According to rev-vdW-DF2//PBE0-D3(BJ), the gas-phase reaction Al(CH3CH(CH2)CH3)2(EtCp) → Al(CH3CH(CH2)CH3)2 + EtCp (remark: not checked against measurements) has an enthalpy of reaction at 298 K of 308.5 kJ/mol. At the r²SCAN level, SrCu (space group P63/mmc) (after r2SCAN structural relaxation) (remark: without dispersion, so weakly bound layers or chains may lie too far apart) shows a ballistic conductance per unit area across the (0001) plane of 0.337 ×10¹⁵ S/m², a ballistic conductance per unit area across the (10-10) plane of 0.366 ×10¹⁵ S/m², a ballistic conductance per unit area across the (11-20) plane of 0.363 ×10¹⁵ S/m² and a ballistic conductance per unit area across the (10-11) plane of 0.373 ×10¹⁵ S/m². According to optB88-vdW//rev-vdW-DF2, the reaction HCOOH* → CHOH* + O* on Mo(110) precovered with 7.1 F per nm² (1.12 nm² cell) (remark: the same calculation in rev-vdW-DF2 missed its lab check on clean surfaces' barriers; the barrier may be too high, as the path starts above the reactants' lowest state; the layer rearranges into a higher form than its reference, and a lower one may exist) has a transition-state destabilisation relative to the clean surface, both energies referenced to the gas (positive = less stable) of 0.46 eV. At the rev-vdW-DF2 level, atomic Co adsorbed on Co/Si-terminated CoSi(100) (1.17 nm² surface supercell) (remark: lies above a mixture of thinner and denser layers in rev-vdW-DF2; may be far too high, as forms that rebuild the surface were set aside) shows a work function for an areal density of 12.8 adsorbates per nm² of 4.84 eV and a layer-averaged Bader charge of the adsorbates at a surface density of 12.8 nm⁻² of -0.09 e.